Simulation summary

compound  symmetry  case  functional  result
orthorhombic Nb3W5Mo8 intermetallic  Cmmm, No. 65  substitutional Zr on the Nb site (Zr_Nb) (site 1 of 2), doped with 11.1% zirconium  r2SCAN  DOS near EF (about ±0.4 eV) 0.496 states/eV per atom
trigonal EuMg2Sb2 (europium magnesium antimonide)  P-3m1, No. 164  -  r2SCAN  DOS near EF (about ±0.4 eV) 1.276 states/eV per atom; spin polarisation near the Fermi level 98.39 %; maximum atom-resolved spin moment 6.562 μ_B
La2Ir4AlSn3  P-4m2  -  OFR2  DOS near EF (about ±0.4 eV) 0.615 states/eV per atom
tetragonal Zr2MoGe2 (zirconium molybdenum germanide)  P4/mbm, No. 127  -  optB86b-vdW  DOS near EF (about ±0.4 eV) 0.397 states/eV per atom
cubic NbCo4Ni intermetallic  F-43m, No. 216  -  PBEsol  DOS near EF (about ±0.4 eV) 1.460 states/eV per atom; spin polarisation near the Fermi level -54.43 %; maximum atom-resolved spin moment 1.007 μ_B
Nb3Te  Pm-3n  As substituting for Nb, 8.33% As  r2SCAN  DOS near EF (about ±0.4 eV) 0.555 states/eV per atom
tetragonal Hf3Ge2 (hafnium germanide)  P4/mbm, No. 127  substitutional Mg on the Ge site (Mg_Ge), substituted fraction x = 1/12  HSE06  DOS near EF (about ±0.4 eV) 0.516 states/eV per atom
tetragonal Hf4CuZn intermetallic  P4/mcc, No. 124  neutral vacancy on the Cu sublattice (V_Cu), 24-atom simulation cell  r2SCAN  DOS near EF (about ±0.4 eV) 0.963 states/eV per atom
monoclinic Fe5Co2Ni5 intermetallic  C2/m, No. 12  -  PBEsol  DOS near EF (about ±0.4 eV) 0.980 states/eV per atom; spin polarisation near the Fermi level -43.53 %; maximum atom-resolved spin moment 2.664 μ_B
tetragonal Mg2Sc2Pd5Pt7 intermetallic  I-42m, No. 121  -  PBEsol  DOS near EF (about ±0.4 eV) 0.783 states/eV per atom; alloy formation enthalpy from the P4/mmm parent compounds MgScPd6 and MgScPt6 -4.457 meV/atom
1T-SiTe2  P-3m1  -  r²SCAN+D3(BJ)  DOS near EF (about ±0.4 eV) 0.397 states/eV per atom
monoclinic TaNb4Si3 (tantalum niobium silicide)  C2/c, No. 15  neutral vacancy on the Nb sublattice (V_Nb), 32-atom simulation cell  SOGGA  DOS near EF (about ±0.4 eV) 0.596 states/eV per atom